{"compound": "monoclinic K2CdBr2Cl2", "space_group": "No. 12", "method": "LAK", "remark": "doubtful: it includes the strain energy of another functional's geometry", "enthalpy of mixing ΔH_mix from the C2/m end members K2CdBr4 and K2CdCl4 [meV per atom]": 5.064}